1. tetragonal RhNiSi₂ (rhodium nickel silicide) (No. 99), nickel-site copper (CuNi), 1 in 8: SOGGA (remark: doubtful: it includes the strain energy of another functional's geometry) substitution energy E_sub 0.7 eV
2. rhombohedral ordered Si₀.₅Ge₀.₂₅Sn₀.₂₅ (No. 166), silicon-site cobalt (CoSi) (next to 3 Ge and 1 Sn), 1 in 16: r2SCAN substitution energy E_sub 1.7 eV